First-principles data

A Mo atom (bonded to 2 O and 2 Cl, and to 2 N of the surface) of intact adsorbed MoO2Cl2 on AlN(10-10) with one NH<sub>2</sub> adsorbed at each top-layer Al site and one H at each top-layer N site (coverage 1.08 per nm²) was studied in r²SCAN on r²SCAN+rVV10 geometries, where its Bader atomic charge q(Mo) in the electronic ground state equals 2.53 e.

Within r²SCAN on r²SCAN+rVV10 geometries, a surface Mo atom (bonded to 10 Mo, and to 2 C and O of the adsorbate; 0.1 Å above the adsorbate-free surface's top heavy atom) beside intact adsorbed 2,2,6,6-tetramethyl-3,5-heptanedione (enol) on bare Mo(110) (coverage 0.65 per nm²) is found to have a Bader atomic charge q(Mo) in the electronic ground state of 0.28 e and a Bader charge of Mo with the core hole (hole charge included) of -0.17 e.

Within r²SCAN on r²SCAN+rVV10 geometries, a Mo atom (bonded to 6 F) of intact adsorbed MoF6 on fluorinated monoclinic HfO2(-111), with 18.3 F per nm² (coverage 0.76 per nm²) (remark: the surface is metastable, as it has a lower form; a bond of the surface opens) is found to have a Bader atomic charge q(Mo) in the electronic ground state of 3.21 e.

A rhenium atom occupying a molybdenum lattice site adjacent to the sulfur vacancy (ReMo–VS) in 2H-molybdenum disulphide in P6<sub>3</sub>/mmc (2H polytype, at the measured lattice, charge +1, atom: Mo with 5 S at 2.37 to 2.39 Å, 2.4 Å from the defect) was studied in r2SCAN, where its ground-state q<sub>Bader</sub>(Mo) equals 1.14 e.

A single additional Mo atom in palladium silicide in P-62m (having taken the site of one Pd, which it pushed off) was studied in r2SCAN, where its Mo Bader charge equals 0.61 e, its Mo magnetic moment equals 0 μB, its relaxation volume equals 20.1 Å3, its d<sub>min</sub>(Mo-Si) equals 2.43 Å and its d<sub>min</sub>(Mo-Pd) equals 2.47 Å.

Within r2SCAN, a Mo atom (bonded to 1 O at 2.06 Å and 9 Mo at 2.59 to 3.24 Å; 4.3 Å from the defect's centre; in the electrode's outer plane) at N on O's site (1.0 Å outside the electrode's outer plane) in a stack of amorphous Al2O3 between Mo(110) electrodes with 6.2 more O per nm² (remark: one small model of the interface; the stack has a lower, rebuilt form; includes a wider rearrangement of the stack; atoms move off their sites) is found to have a net atomic charge of Mo from Bader analysis of the ground state of 0.27 e.

an extra Mo atom in amorphous SrTiO3 (charge +1, mean over cells' lowest sites) was studied in r2SCAN (remark: a learned potential made the glass), where its net Bader charge of Mo equals 1.35 e and its net spin moment equals 1 μB.